With r2SCAN, we obtain for Zn on Al's site next to interstitial H in wurtzite AlN in P63mc (charge 0, C3v symmetry, atom: the defect's H, with 1 N and 1 Zn as neighbours) a N–H–Zn bond angle of 180 degrees.